{"formula": "α-molybdenum ditelluride", "case": "Ta_Mo defect", "xc": "DD-RSH-CAM", "shortest Ta–Te bond length, q = 0 [Å]": 2.75, "Ta displacement from the ideal lattice site, charge state 0 [Å]": 0.01}
{"formula": "trigonal Te", "sg": "P3121", "case": "interstitial Ta", "xc": "HSE", "shortest Ta–Te bond length, q = +3 [Å]": 2.63, "shortest Ta–Te bond length, q = +2 [Å]": 2.63, "shortest Ta–Te bond length, q = 0 [Å]": 2.64, "shortest Ta–Te bond length, q = -1 [Å]": 2.63}